Calculations on HfS3Se3Zr2 (No. 1) with HSE06+D3 yield an energy of mixing from HfZr2Se6 and HfZr2S6 in the P-31m structure of 1.620 meV/atom.